r²SCAN+rVV10 predicts that monoclinic Rb$_{2}$PuS$_{3}$ (space group C2/m) has an electron density of states mass of 7.7 m_e, an effective density of conduction states at 300 K of 5.4e+20 per cm³, a distance to the next conduction band of its spin of 0.06 eV, a distance to the conduction bottom of the other spin of 1.32 eV, a hole mass of 7.0 m_e and a hole density of states mass of 5.9 m_e.
r²SCAN gives NaCuSc2Se4 (space group Cmcm) an electron density of states mass of 2.3 m_e, an effective density of conduction states at 300 K of 8.6e+19 per cm³, a distance to the next conduction band of 0.00 eV, a hole mass of 0.62 m_e, a hole density of states mass of 0.89 m_e and an effective density of valence states at 300 K of 2.1e+19 per cm³.
r²SCAN+U+rVV10 gives tetragonal Rb$_{3}$MnCl$_{7}$ (space group P4/mbm) an electron density of states mass of 4.6 m_e, an effective density of conduction states at 300 K of 2.5e+20 per cm³, a distance to the next conduction band of its spin of 0.00 eV, a distance to the conduction bottom of the other spin of 1.75 eV, a hole mass of 8.2 m_e and a hole density of states mass of 16 m_e.
r²SCAN gives monoclinic Ca$_{7}$CuPt$_{2}$O$_{12}$ (space group C2) an electron density of states mass of 7.1 m_e, an effective density of conduction states at 300 K of 4.8e+20 per cm³, a distance to the next conduction band of its spin of 1.49 eV, a distance to the conduction bottom of the other spin of 1.54 eV, a hole mass of 3.8 m_e and a hole density of states mass of 4.2 m_e.
r²SCAN+rVV10 predicts that monoclinic C$_{14}$H$_{11}$FN$_{2}$O$_{3}$ (space group Cc) has an electron density of states mass of 9.1 m_e, an effective density of conduction states at 300 K of 6.9e+20 per cm³, a distance to the next conduction band of 0.00 eV, a hole mass of 2.0 m_e, a hole density of states mass of 5.7 m_e and an effective density of valence states at 300 K of 3.4e+20 per cm³.
r²SCAN+rVV10 gives SrCa4Te5 (space group I4/mmm) an electron density of states mass of 0.85 m_e, an effective density of conduction states at 300 K of 2e+19 per cm³, a distance to the next conduction band of 0.08 eV, a hole mass of 0.62 m_e, a hole density of states mass of 1.1 m_e and an effective density of valence states at 300 K of 2.8e+19 per cm³.
r²SCAN predicts that B1 strontium oxide has an electron density of states mass of 1.2 m_e, an effective density of conduction states at 300 K of 3.3e+19 per cm³, a distance to the next conduction band of 4.39 eV, a hole mass of 1.4 m_e, a hole density of states mass of 4.8 m_e and an effective density of valence states at 300 K of 2.7e+20 per cm³.
r²SCAN gives monoclinic LaBeTiN$_{3}$ (space group P2$_{1}$/m) an electron density of states mass of 1.9 m_e, an effective density of conduction states at 300 K of 6.5e+19 per cm³, a distance to the next conduction band of 0.37 eV, a hole mass of 0.85 m_e, a hole density of states mass of 1.5 m_e and an effective density of valence states at 300 K of 4.8e+19 per cm³.
r²SCAN+rVV10 predicts that rhombohedral Sr$_{2}$HgI$_{4}$ (space group R$\bar{3}$m) has an electron density of states mass of 2.9 m_e, an effective density of conduction states at 300 K of 1.2e+20 per cm³, a distance to the next conduction band of 0.12 eV, a hole mass of 4.2 m_e, a hole density of states mass of 3.3 m_e and an effective density of valence states at 300 K of 1.5e+20 per cm³.
r²SCAN+rVV10 predicts that hexagonal lanthanum chloride has an electron density of states mass of 28 m_e, an effective density of conduction states at 300 K of 3.8e+21 per cm³, a distance to the next conduction band of 0.00 eV, a hole mass of 2.5 m_e, a hole density of states mass of 6.4 m_e and an effective density of valence states at 300 K of 4.1e+20 per cm³.
r²SCAN+rVV10 gives ordered Rb0.5K0.5InCl4 (space group I-4) an electron density of states mass of 0.61 m_e, an effective density of conduction states at 300 K of 1.2e+19 per cm³, a distance to the next conduction band of 0.95 eV, a hole mass of 6.2 m_e, a hole density of states mass of 11 m_e and an effective density of valence states at 300 K of 9.4e+20 per cm³.
r²SCAN+U gives monoclinic NiV$_{3}$(PO$_{4}$)$_{4}$ (space group Pm) an electron density of states mass of 3.2 m_e, an effective density of conduction states at 300 K of 1.4e+20 per cm³, a distance to the next conduction band of its spin of 0.37 eV, a distance to the conduction bottom of the other spin of 1.13 eV, a hole mass of 5.6 m_e and a hole density of states mass of 3.8 m_e.
r²SCAN+rVV10 gives Rb2Na2HgAs2 (space group R-3m) an electron density of states mass of 0.27 m_e, an effective density of conduction states at 300 K of 3.4e+18 per cm³, a distance to the next conduction band of 1.96 eV, a hole mass of 2.1 m_e, a hole density of states mass of 8.5 m_e and an effective density of valence states at 300 K of 6.2e+20 per cm³.
r²SCAN predicts that trigonal Li$_{6}$Hf$_{2}$ZrN$_{6}$ (space group P$\bar{3}$1m) has an electron density of states mass of 2.8 m_e, an effective density of conduction states at 300 K of 1.2e+20 per cm³, a distance to the next conduction band of 0.30 eV, a hole mass of 0.62 m_e, a hole density of states mass of 1.4 m_e and an effective density of valence states at 300 K of 4.2e+19 per cm³.
r²SCAN+rVV10 gives monoclinic K$_{2}$PmHoTe$_{4}$ (space group P2/m) an electron density of states mass of 1.0 m_e, an effective density of conduction states at 300 K of 2.5e+19 per cm³, a distance to the next conduction band of 0.02 eV, a hole mass of 0.52 m_e, a hole density of states mass of 1.0 m_e and an effective density of valence states at 300 K of 2.5e+19 per cm³.
r²SCAN predicts that monoclinic GeIrTe (space group P2$_{1}$/c) has an electron density of states mass of 0.92 m_e, an effective density of conduction states at 300 K of 2.2e+19 per cm³, a distance to the next conduction band of 0.00 eV, a hole mass of 0.38 m_e, a hole density of states mass of 0.84 m_e and an effective density of valence states at 300 K of 1.9e+19 per cm³.
r²SCAN gives monoclinic Rb$_{3}$NpO$_{4}$(OH)$_{2}$·H$_{2}$O (space group P2$_{1}$/c) an electron density of states mass of 44 m_e, an effective density of conduction states at 300 K of 7.2e+21 per cm³, a distance to the next conduction band of 0.00 eV, a hole mass of 16 m_e, a hole density of states mass of 12 m_e and an effective density of valence states at 300 K of 1.1e+21 per cm³.
r²SCAN+rVV10 predicts that CsSrYBr6 (space group P-31c) has an electron density of states mass of 14 m_e, an effective density of conduction states at 300 K of 1.3e+21 per cm³, a distance to the next conduction band of 0.00 eV, a hole mass of 9.2 m_e, a hole density of states mass of 15 m_e and an effective density of valence states at 300 K of 1.5e+21 per cm³.
r²SCAN+rVV10 predicts that trigonal Rb$_{3}$Mg$_{2}$SnCl$_{9}$ (space group P$\bar{3}$m1) has an electron density of states mass of 0.46 m_e, an effective density of conduction states at 300 K of 7.9e+18 per cm³, a distance to the next conduction band of 0.42 eV, a hole mass of 2.1 m_e, a hole density of states mass of 5.1 m_e and an effective density of valence states at 300 K of 2.9e+20 per cm³.
r²SCAN gives hexagonal barium hexagallate (BaGa$_{12}$O$_{19}$) (space group P6$_{3}$mc) an electron density of states mass of 0.28 m_e, an effective density of conduction states at 300 K of 3.7e+18 per cm³, a distance to the next conduction band of 0.31 eV, a hole mass of 4.3 m_e, a hole density of states mass of 11 m_e and an effective density of valence states at 300 K of 9.1e+20 per cm³.
r²SCAN gives K4In3RuO8 (space group R-3m) an electron density of states mass of 4.1 m_e, an effective density of conduction states at 300 K of 2.1e+20 per cm³, a distance to the next conduction band of its spin of 0.62 eV, a hole mass of 6.0 m_e, a hole density of states mass of 7.5 m_e and an effective density of valence states at 300 K of 5.1e+20 per cm³.
r²SCAN predicts that monoclinic NaSr$_{2}$AcO$_{4}$ (space group P2/m) has an electron density of states mass of 0.77 m_e, an effective density of conduction states at 300 K of 1.7e+19 per cm³, a distance to the next conduction band of 0.67 eV, a hole mass of 1.2 m_e, a hole density of states mass of 3.9 m_e and an effective density of valence states at 300 K of 1.9e+20 per cm³.
r²SCAN gives LaCuMg2S4 (space group Cmcm) an electron density of states mass of 0.52 m_e, an effective density of conduction states at 300 K of 9.4e+18 per cm³, a distance to the next conduction band of 0.33 eV, a hole mass of 1.1 m_e, a hole density of states mass of 1.1 m_e and an effective density of valence states at 300 K of 2.7e+19 per cm³.
r²SCAN+rVV10 gives FrNiPS4 (space group I4/mcm) an electron density of states mass of 2.2 m_e, an effective density of conduction states at 300 K of 8.4e+19 per cm³, a distance to the next conduction band of 0.26 eV, a hole mass of 5.0 m_e, a hole density of states mass of 7.1 m_e and an effective density of valence states at 300 K of 4.7e+20 per cm³.
r²SCAN predicts that cubic Fr$_{2}$AgInF$_{6}$ (space group Fm$\bar{3}$m) has an electron density of states mass of 0.41 m_e, an effective density of conduction states at 300 K of 6.5e+18 per cm³, a distance to the next conduction band of 3.81 eV, a hole mass of 2.7 m_e, a hole density of states mass of 12 m_e and an effective density of valence states at 300 K of 1e+21 per cm³.
r²SCAN+rVV10 gives Ba6PdSe5 (space group C2/m) an electron density of states mass of 3.5 m_e, an effective density of conduction states at 300 K of 1.6e+20 per cm³, a distance to the next conduction band of 0.18 eV, a hole mass of 2.4 m_e, a hole density of states mass of 5.1 m_e and an effective density of valence states at 300 K of 2.9e+20 per cm³.
r²SCAN predicts that trigonal La$_{6}$Ge$_{3}$S$_{14}$ (space group P3) has an electron density of states mass of 1.5 m_e, an effective density of conduction states at 300 K of 4.5e+19 per cm³, a distance to the next conduction band of 0.23 eV, a hole mass of 2.5 m_e, a hole density of states mass of 3.6 m_e and an effective density of valence states at 300 K of 1.7e+20 per cm³.
r²SCAN predicts that tetragonal Na$_{5}$AuO$_{2}$Se (space group P4/mmm) has an electron density of states mass of 1.6 m_e, an effective density of conduction states at 300 K of 5e+19 per cm³, a distance to the next conduction band of 1.98 eV, a hole mass of 2.1 m_e, a hole density of states mass of 3.4 m_e and an effective density of valence states at 300 K of 1.6e+20 per cm³.
r²SCAN+rVV10 predicts that monoclinic Cs$_{2}$Pb$_{2}$TeS$_{2}$ (space group C2/m) has an electron density of states mass of 0.55 m_e, an effective density of conduction states at 300 K of 1e+19 per cm³, a distance to the next conduction band of 0.52 eV, a hole mass of 2.4 m_e, a hole density of states mass of 5.6 m_e and an effective density of valence states at 300 K of 3.3e+20 per cm³.
r²SCAN+rVV10 gives monoclinic Tl$_{2}$Sr$_{3}$Br$_{8}$ (space group C2/m) an electron density of states mass of 0.54 m_e, an effective density of conduction states at 300 K of 1e+19 per cm³, a distance to the next conduction band of 0.52 eV, a hole mass of 2.8 m_e, a hole density of states mass of 5.4 m_e and an effective density of valence states at 300 K of 3.1e+20 per cm³.
r²SCAN predicts that tetragonal CsRbCaH$_{4}$ (space group I4mm) has an electron density of states mass of 3.2 m_e, an effective density of conduction states at 300 K of 1.5e+20 per cm³, a distance to the next conduction band of 0.90 eV, a hole mass of 1.6 m_e, a hole density of states mass of 4.5 m_e and an effective density of valence states at 300 K of 2.4e+20 per cm³.
r²SCAN+U predicts that Ca4MnFe3Si10O30 (space group P1) has an electron density of states mass of 14 m_e, an effective density of conduction states at 300 K of 1.3e+21 per cm³, a distance to the next conduction band of its spin of 0.73 eV, a hole mass of 16 m_e, a hole density of states mass of 10 m_e and an effective density of valence states at 300 K of 7.9e+20 per cm³.